First-principles data

Task: estimate the MACE-MPA-0 (machine-learned potential) result for Ge4O9Sn [C2, no. 5].
Answer: formation enthalpy -1.73 eV atom⁻¹

Task: estimate the PET-OMAD-S (machine-learned potential) result for InGa4N4Sb [R3m].
Answer: formation enthalpy -0.39 eV atom⁻¹

Q: What does DFT-HSE06 give for C7Ge4Sn [P3m1, no. 156]?
A: The formation enthalpy is 0.85 eV atom⁻¹.

Task: estimate the DFT-PBEsol result for HfN2RuTi2 [Pm, no. 6].
Answer: formation enthalpy -1.09 eV atom⁻¹

Task: estimate the DFT-PBEsol result for As2Lu6PSb3 [C2/m, no. 12].
Answer: formation enthalpy -1.24 eV atom⁻¹

Task: estimate the DFT-PBEsol result for Ru3W [Pmmn, no. 59].
Answer: formation enthalpy -0.05 eV atom⁻¹

Q: What does DFT-PBEsol give for AsGeTa [P3212, no. 153]?
A: The formation enthalpy is -0.24 eV atom⁻¹.

Task: estimate the DFT-r2SCAN result for As3Bi4Hf4Sb [I4mm, no. 107].
Answer: formation enthalpy -0.23 eV atom⁻¹

Task: estimate the r²SCAN+SOC result for Br6CsIn2Y [R3, no. 146].
Answer: formation enthalpy -1.67 eV atom⁻¹

Task: estimate the PET-OMat-S+D3(BJ) (machine-learned potential) result for C4HfSiTi2 [P3m1, no. 156].
Answer: formation enthalpy -0.15 eV atom⁻¹

Task: estimate the r²SCAN+SOC result for S2Se2SnW [Cm, no. 8] (remark: doubtful: it includes the strain energy of another functional's geometry).
Answer: formation enthalpy -0.28 eV atom⁻¹

Q: What does DFT (LDA) give for CaMg2Sb2 [P-3m1, no. 164] (remark: doubtful: it includes the strain energy of another functional's geometry)?
A: The formation enthalpy is -0.75 eV atom⁻¹.

Q: What does DFT-HSE06 give for Y2NiZn [P4/mmm] (remark: doubtful: it includes the strain energy of another functional's geometry)?
A: The formation enthalpy is -0.37 eV atom⁻¹.

Task: estimate the DFT (LDA) result for GaI4Na3 [I4/mmm, no. 139].
Answer: formation enthalpy -1.30 eV atom⁻¹

Q: What does r²SCAN+D3(BJ)-ATM give for RbSc2F7 [Cmmm]?
A: The formation enthalpy is -4.09 eV atom⁻¹.

Task: estimate the PET-OMat-S (machine-learned potential) result for NiP2W [P63/mmc, no. 194].
Answer: formation enthalpy -0.45 eV atom⁻¹

Task: estimate the MACE-MPA-0+D3(BJ) (machine-learned potential) result for AlCl6Lu [C2, no. 5].
Answer: formation enthalpy -2.11 eV atom⁻¹

Q: What does DFT (LDA) give for AgMgZr [P63/mmc, no. 194]?
A: The formation enthalpy is -0.13 eV atom⁻¹.

Task: estimate the r²SCAN-L result for YScIrZn [F-43m].
Answer: formation enthalpy -0.68 eV atom⁻¹

Q: What does DFT-HSE06 give for AlY2 [I4/mcm, no. 140] (remark: doubtful: it includes the strain energy of another functional's geometry)?
A: The formation enthalpy is -0.31 eV atom⁻¹.

Task: estimate the PET-OMat-S (machine-learned potential) result for TaNbVN3 [P3].
Answer: formation enthalpy -1.03 eV atom⁻¹

Q: What does DFT-HSE06 give for H4LuY [P4/mmm, no. 123] (periodic 1/1 multilayer)?
A: The formation enthalpy is -0.77 eV atom⁻¹.

Task: estimate the DFT-PBEsol result for NbSiV [P4/nmm, no. 129].
Answer: formation enthalpy -0.67 eV atom⁻¹

Q: What does DFT-HSE06 give for CdF6NaRb [P312, no. 149] (remark: doubtful: a missing or small moment may come from starting with too little spin, or none)?
A: The formation enthalpy is -1.76 eV atom⁻¹.